DFT results

MnCo2Si2 (P-3m1), (0001) surface | r2SCAN | surface energy 1.56 J/m²